Calculated properties

Calculations on interstitial O near the a-ZrO$_2$/a-Al$_2$O$_3$ interface (2.7 Å into the amorphous ZrO2 from interface 1, bonded to 1 Al + 1 O at charge +2, bonded to 3 Al at charge -2) with HSE06 hybrid DFT (remark: one site in one model; a metastable level; includes a wider rearrangement of the stack; the defect moves or rebonds away from this site; not converged with the cell's size; its depth differs with its charge; this method missed its lab check; includes rebonding) yield an offset ΔQ of the potential energy minima in the configuration coordinate diagram, 0/-1 of 29.0 amu^½ Å.
Calculations on the reaction CH2C(O)O* → CHC(O)O* + H* on Ir(100) with harmonic transition-state theory on RPBE//rev-vdW-DF2 yield a log10 of the forward rate coefficient in s⁻¹ at 200 °C of 10.7, a log10 of the forward rate coefficient in s⁻¹ at 300 °C of 11.2, a log10 of the forward rate coefficient in s⁻¹ at 400 °C of 11.6 and a log10(k$_{rev}$/s⁻¹) at 300 °C, per site at unit coverages of 6.5.
Calculations on the tungsten–vacancy complex (WHf–VHf) in baddeleyite-type HfO$_2$ (charge -3, spin 1/2, about C1 symmetry, nucleus: O with 1 W at 1.96 Å and 2 Hf at 2.09 to 2.15 Å, 1.96 Å from the atom with the most spin) with r2SCAN on HSE06 geometries yield a ¹⁷O quadrupole coupling constant of -2.74 MHz and a local spin population from Voronoi analysis of 0.045 electrons.
With HSE06 hybrid DFT, we obtain for vanadium (V, which isn't a vacancy) on Zn's site in wurtzite ZnO (space group P63mc) (charge +1, spin 1, about C3v symmetry, nucleus: O with 1 V at 1.91 Å and 3 Zn at 2.02 to 2.04 Å, 1.91 Å from the atom with the most spin, mean of 3 alike) a principal component of A(¹⁷O) with the smallest absolute value of 0.29 MHz, a ¹⁷O principal hyperfine coupling constant (middle by magnitude) of 1.63 MHz, a ¹⁷O principal hyperfine coupling constant (largest in magnitude) of 6.78 MHz and a core-polarization contribution to the ¹⁷O isotropic hyperfine coupling constant of 0.56 MHz.
With rev-vdW-DF2, we obtain for one Sn atom filling a single Ti vacancy 0.4 Å beneath the Si/Ti-terminated (210) facet of TiSi (axes b < c < a, Sn relaxes off the site) a h_Sn above the clean-surface top atomic plane of 0.87 Å, an off-centre displacement of the tin atom of 1.31 Å, a shortest Sn–Si distance of 2.83 Å, a shortest Sn–Ti distance of 3.44 Å, a QTAIM charge of Sn of 0.38 e and a max. host atom displacement of 0.16 Å.
Calculations on Mo(N(CH$_3$)$_2$)4(a) → Mo(N(CH$_3$)$_2$)3(a) + N(CH$_3$)$_2$(a) on Mo(321) at an O precoverage of 13.2 nm⁻² (1.67 nm² cell) with rev-vdW-DF2 (remark: this method missed its lab check on clean surfaces' barriers; the layer has a lower arrangement that the search missed) yield an activation energy from the adsorbed reactant of 0.03 eV and a transition-state level on the energy profile, with the gas-phase reactant as zero of -4.30 eV.
Calculations on the reaction InCl3(g) → InCl2* + Cl* (dissociative adsorption) at two bonded surface atoms (bare Ge and bare Ge) on Ge(110) surface with all other surface sites capped by H (1.36 nm² cell) with r2SCAN+rVV10 yield a d_In-Ge (new bond, final state) of 2.59 Å and a d_Cl-Ge (new bond, final state) of 2.21 Å.
Calculations on a heterostructure of monolayer GaS on polar monolayer CuGaP$_2$Se$_6$ (√3×√3 on 1×1 cells, rotated by 30°, the polar layer strained to fit, the polar layer's dipole away from GaS, which lies on its side without the Cu) with rev-vdW-DF2 (remark: not checked against measurements) yield a calculated bandgap of 0.85 eV.
With ωB97M-V//ωB97X-D3(BJ), we obtain for the gas-phase dissociative ionization e⁻ + MnCp(CO)(PF3) → MnCp(CO) + PF3⁺ + 2 e⁻ (remark: not checked against measurements; a ground state's spin is unsure) a thermodynamic energy threshold E$_{thr}$ at 0 K of 12.25 eV.
With detailed balance with unit sticking on optB88-vdW//rev-vdW-DF2, we obtain for CH3CH(CH3)CH3 adsorbed on Al/Cu-terminated θ-CuAl2(101) (remark: the same calculation in rev-vdW-DF2 missed its lab check on binding energies) a log10 of the desorption rate constant in s⁻¹ at 200 °C of 11.0, a log10 of the desorption rate constant in s⁻¹ at 300 °C of 11.6 and a log10 of the desorption rate constant in s⁻¹ at 400 °C of 12.0.
Calculations on the boron–germanium complex (BSi–GeSi) in α-quartz SiO$_2$ (space group P3$_2$21, no. 154) (net spin 1 μB at charge 0 and 0 μB at charge -1) with r2SCAN meta-GGA yield a generalized coordinate change ΔQ, charge states 0/-1 of 4.10 amu^½ Å and a ΔR$_{max}$ between charge states 0 and -1 of 0.56 Å.
Calculations on F on O's site next to Y on Zr's site in ZrSiO4 (space group I41/amd) (charge +1, spin 1/2, about C1 symmetry, nucleus: Y with 7 O at 2.15 to 2.62 Å and 1 F at 2.34 Å, part of the defect, 2.62 Å from the atom with the most spin) with DD-PBE0 on HSE06 geometries yield a local spin population from Voronoi analysis of 0.001 electrons.
Calculations on Sb on Zr's site in amorphous Cu50Zr50 (mean over sites) with RPBE on r2SCAN geometries (remark: the same calculation in r2SCAN missed its lab check; a learned potential made the glass; only 1 site gave a value; sites were chosen for an easy hop of the host's atom) yield an activation energy of the vacancy hop relative to that of Zr itself (difference in barriers minus vacancy binding) of 0.07 eV.
With HISS, we obtain for a near-interface V_O–N complex for a-Al$_2$O$_3$ on ZnO(11$\bar{2}$0) (0.5 Å into the ZnO from interface 1) (remark: one site in one model; a metastable level in HSE06; the defect moves or rebonds away from this site; includes a wider rearrangement of the stack; an unsure charge correction; its depth differs with its charge; the same calculation in HSE06 missed its lab check) a defect transition level (+4/+3) above E$_V$ of ZnO of 0.61 eV.
Calculations on interstitial Fe in HfSiO4 (space group I41/amd) (with the pure elements as reservoirs) with rev-vdW-DF2 with HSE06 band edges (remark: a lower state may be missing; not checked against measurements) yield an E$_{form}$ (E$_F$ at midgap) of 4.24 eV and a preferred defect charge q with the electron chemical potential at mid-gap of 1 e.
With r2SCAN+rVV10, we obtain for polar orthorhombic (Pca21) ZrO2 with La on 6.25% of the cation sites and compensating vacancies on 1.56% of the O sites ((111) film at -3% biaxial strain, one quasi-random Zr30La2O63 cell) an average bond length l$_{av}$ of La of 2.397 Å.
Calculations on the reaction Zr* + 4 F* + 3 Hhfac(g) → Zr vacancy + ZrF(hfac)3(g) + 3 HF(g) at a top Zr atom (originally bonded to 6 F) on amorphous ZrF4 (1.39 nm² cell) with RPBE//r2SCAN+rVV10 (remark: r2SCAN+rVV10 missed its lab check on which materials etch; one site of one small amorphous model) yield a net reaction energy per atom removed of 2.23 eV.
With binary-encounter-Bethe (BEB) theory on G0W0 levels//ωB97X-D3(BJ), we obtain for gaseous SnF4(thf) (name: tetrafluoro(tetrahydrofuran)tin) (remark: not checked against measurements) a position of the maximum in the electron ionisation cross-section of 94 eV.
With r2SCAN+rVV10, we obtain for gadolinium-doped ZrO$_2$, monoclinic P21/c polymorph, 12.5% cation-site substitution, 3.12% of O sites vacant as compensation (clamped to the polar phase's (001) plane at +2% biaxial strain, in its own lowest orientation, one quasi-random Zr28Gd4O62 cell) an effective coordination of Gd atoms of 6.6, an average bond length l$_{av}$ of Gd of 2.311 Å, an effective coordination of Zr atoms of 6.5, an average bond length l$_{av}$ of Zr of 2.137 Å, an effective coordination of O atoms of 3.3 and an average bond length l$_{av}$ of O of 2.151 Å.
With G0W0@ωB97X-D3(BJ)//ωB97X-D3(BJ), we obtain for gaseous Mg(OH)(OMe) (name: hydroxo(methoxo)magnesium) an ionization energy of occupied level 1, counted from the highest, degenerate levels grouped of 10.0 eV.
With HSE06 hybrid DFT, we obtain for the nitrogen–titanium complex (NO–TiMg) in MgO (charge -1, spin 1, about C2 symmetry, nucleus: O with 5 Mg at 2.03 to 2.14 Å and 1 Ti at 2.19 Å, 2.19 Å from the atom with the most spin, mean of 2 alike) a ¹⁷O Fermi contact term of 0.95 MHz, an A$_{dip}$(¹⁷O) (A∥ = A$_{iso}$ + 2A_dip) of -1.54 MHz, a ¹⁷O quadrupole coupling constant of -0.24 MHz, an asymmetry parameter η of 0.25, a local spin population from Voronoi analysis of 0.040 electrons and a net p-electron spin within the atom's projector augmented-wave sphere of 0.008 electrons.
With DFT-LDA, we obtain for SnSSe on ZrSe$_2$ with the Se plane at the interface (Se-Sn-S upward), AbC AbC stacking (sites lettered from the bottom, anions in capitals, strained to a common lattice) (remark: not checked against measurements; rough, as the gap is nearly or fully closed) a valence-band maximum (VBM) vs. vacuum above the slab of -5.964 eV and a CBM vs. vacuum (top surface) of -5.837 eV.
With HSE06 hybrid DFT, we obtain for Si adsorbed on free-standing monolayer 1T-HfS$_2$ (remark: such values missed their lab check) a charge-state transition level (+2/+1) referenced to the VBM of 1.49 eV, a charge-state transition level (+2/+1) under the CBM of 0.69 eV, a (+2/+1) transition level referenced to vacuum of -5.56 eV, a charge-state transition level (+1/0) referenced to the VBM of 1.75 eV, a charge-state transition level (+1/0) under the CBM of 0.43 eV and a (+1/0) transition level referenced to vacuum of -5.31 eV.
With rev-vdW-DF2 with HSE06 band edges, we obtain for Pt on Ti's site in tetragonal BaTiO3 (space group P4mm) (with the pure elements as reservoirs) (remark: the perfect host is probably unstable at 0 K; not checked against measurements) an E$_{form}$ (E$_F$ at midgap) of 8.19 eV and a preferred defect charge q with the electron chemical potential at mid-gap of 0.00 e.